First-principles data

At the DFT (r2SCAN) level, the Mo–AlSb(001) interface shows an areal energy density of the interface of 1.02 J/m².
At the DFT (r2SCAN) level, the Zr₂Ga–GaN(0001) interface shows an areal energy density of the interface of -1.06 J/m².
At the DFT (r2SCAN) level, the Ti–β-Ga₂O₃(100) interface shows an areal energy density of the interface of -5.03 J/m².
According to DFT (r2SCAN), the ErAs–Ge(100) interface has an areal energy density of the interface of 0.58 J/m².
According to DFT (r2SCAN), the WSi₂–Si(111) interface, with interfacial Ca has an areal energy density of the interface of 1.42 J/m².
According to DFT (r2SCAN), the MoSi₂–Si(111) interface, with interfacial Ir has an areal energy density of the interface of 1.15 J/m².
According to DFT (r2SCAN), Cu2As on 4H-SiC(0001) has an areal energy density of the interface of 1.50 J/m².
According to DFT (r2SCAN), the WSi₂–Si(111) interface, with interfacial Pt has an areal energy density of the interface of 1.24 J/m².
According to DFT (r2SCAN), the RhO₂–GaN(0001̄) interface has an areal energy density of the interface of -1.59 J/m².
At the DFT (r2SCAN) level, TaB2 on c-BN(001) shows an areal energy density of the interface of 4.00 J/m².
At the DFT (r2SCAN) level, MgAu on 3C-SiC(110) shows an areal energy density of the interface of 2.00 J/m².
At the DFT (r2SCAN) level, the NbGe₂–N-terminated diamond(110) interface shows an areal energy density of the interface of 5.54 J/m².
At the DFT (r2SCAN) level, the Y₂C–β-Ga₂O₃(001) interface shows an areal energy density of the interface of -5.92 J/m².
According to DFT (r2SCAN), Mg2Au on Ge(111) has an areal energy density of the interface of 0.67 J/m².
At the DFT (r2SCAN) level, the VPd₂–InP(100) interface shows an areal energy density of the interface of 0.03 J/m².
At the DFT (r2SCAN) level, the TiOs–β-Ga₂O₃(010) interface shows an areal energy density of the interface of -0.98 J/m².
According to DFT (r2SCAN), the CrB–CdTe(110) interface has an areal energy density of the interface of 2.96 J/m².
According to DFT (r2SCAN), NbSi2 on CdSe(000-1) has an areal energy density of the interface of 1.52 J/m².
According to DFT (r2SCAN), the Pt₃In–c-BN(001) interface has an areal energy density of the interface of 4.31 J/m².
At the DFT (r2SCAN) level, the Au–GaP(100) interface shows an areal energy density of the interface of 0.66 J/m².
At the DFT (r2SCAN) level, the ZrVSi–6H-SiC(0001̄) interface shows an areal energy density of the interface of 1.78 J/m².
According to DFT (r2SCAN), the Ir₂Si–Si(110) interface, with interfacial F has an areal energy density of the interface of -1.24 J/m².
According to DFT (r2SCAN), the HfGa₃–Ga₂AsSb(001) interface has an areal energy density of the interface of 0.95 J/m².
According to DFT (r2SCAN), the TaPt₃–ZnO(101̄0) interface has an areal energy density of the interface of 1.08 J/m².